Calculations on a Hf3ZrCN2(11-20) slab (R3m) (d_slab = 6.4 Å) with PBEsol yield a surface energy of 2.74 J/m².
Calculations on a B dopant on an Al site in ScIn2Al2N5 (Imm2) (1-in-10 replacement) with PET-OMat-S (machine-learned potential) yield a substitution energy of 2.64 eV.
Calculations on an Y dopant on a Sr site in SrIrZn2 (R3m) (1-in-8 replacement) with vdW-DF-C09 (remark: doubtful: it includes the strain energy of another functional's geometry) yield a substitution energy of -0.36 eV.
With HSE06, we obtain for a Ti4W(010) slab (P2_1/m) (d_slab = 4.6 Å) a work function of 4.47 eV.
With r2SCAN+SOC, we obtain for the neutral Ag vacancy (site 1 of 5) in PtAg15 (P-6m2) (silver-rich, 32 atoms/cell) a formation energy of 0.69 eV.
With MACE-MPA-0 (machine-learned potential), we obtain for a Bi dopant on a Te site in ordered PbSe0.75Te0.25 (P4/mmm) (1-in-4 replacement) a substitution energy of 1.31 eV.
Calculations on a Sb dopant on a Cu site in CaCu2O3 (Pmmn) (1-in-16 replacement) with PBEsol yield a density of states within about 0.4 eV of the Fermi level of 0.313 states/eV per atom.
Calculations on In7GaSe8 (Cm) with MACE-MPA-0+D3(BJ) (machine-learned potential) (remark: without LO-TO splitting) yield a highest zone-center phonon frequency of 248 cm⁻¹.
Calculations on K3TeH (Pm-3m) with LDA yield a theoretical widest gap near the Fermi level of 2.774 eV and a theoretical gap between filled and empty levels of 2.774 eV.
Calculations on an In dopant on a Sb site in Sc6Sb2P (P-62m) (x_In = 16.7%) with r2SCAN yield a lattice constant a of 7.619 Å, a lattice constant c of 3.872 Å, a mean distance from the doped site to its 9 nearest neighbours of 3.033 Å and a change in volume per atom of 0.324 %.
With revM06, we obtain for neutral antisite P on the Al sublattice (next to 4 P) in In4Al3P4As3 (P1) (supercell size: 28 atoms) a theoretical widest gap near the Fermi level of 1.853 eV and a theoretical gap between filled and empty levels of 1.853 eV.
With PBEsol+DMFT, we obtain for Ti4MoAl3 (P4/mmm) a largest lasting moment of a d shell in the paramagnet of 0.170 μB and a largest instantaneous moment of a d shell of 1.681 μB.
Calculations on neutral antisite Al on the Nb sublattice (5-fold site) in ScAlNb2O8 (Cm) (supercell size: 36 atoms) with LDA yield a theoretical widest gap near the Fermi level of 2.825 eV and a theoretical gap between filled and empty levels of 0.000 eV.
Calculations on InAl5Sb6 (Pm) with r2SCAN yield a mean distance from Sb to its 4 nearest neighbours of 2.704 Å.
With PBEsol, we obtain for Ni2CuIn (I4/mmm) a lowest optical phonon at the zone centre (negative if imaginary) of 148.6 cm⁻¹.
With MEAM (force field), we obtain for a Co2Ni(100) slab (I4/mmm) (d_slab = 6.1 Å) a surface energy of 2.05 J/m².
Calculations on O substituting for N (site 2 of 3) in Nb6CN5 (P-6m2) (1 in 20) with SevenNet-l3i5 (machine-learned potential) yield a substitution energy of -1.39 eV.
With LDA, we obtain for a (100)-cut slab of CrCo5 (~7 Å thick ({110} of the parent cubic lattice), outermost Co replaced by Rh) (remark: doubtful) a density of states within about 0.2 eV of the Fermi level of 1.581 states/eV per atom, a spin polarisation near the Fermi level of -15.40 % and a largest spin moment on one atom of 1.101 μB.
With r2SCAN+rVV10, we obtain for Mo2V3Co (R-3m) a theoretical band gap of 0.00 eV.
With LDA, we obtain for a SnHgS2(001) slab (P-1) (d_slab = 9.2 Å) an electron affinity of 6.03 eV.
Calculations on neutral C in an interstitial position in Ta5Mo (P4/mmm) (supercell size: 24 atoms) with r2SCAN yield a density of states within about 0.4 eV of the Fermi level of 0.923 states/eV per atom.
Calculations on an ordered Mg0.5Hg0.5S(010) slab (Pmc2_1) (d_slab = 14.0 Å) with r2SCAN yield an ionization potential of 6.48 eV.
With HSE06, we obtain for Hf3C2 (C2/m) a density of states within about 0.4 eV of the Fermi level of 0.366 states/eV per atom.
With HSE06, we obtain for a (110)-cut slab of ScSbSe (around 11 Å in thickness, indices relative to the ordered structure's axes, outermost Sc exchanged for In) a work function of 3.62 eV.